Calculated properties

With hybrid DFT (HSE06), we obtain for BaSr2F8 (space group Immm, No. 71) a theoretical single-spin-channel band gap of 10.01 eV.